With DFT-r2SCAN, we obtain for GaPd2Ba (Pmmn, #59) a cell volume per atom of 23.7 Å³/atom.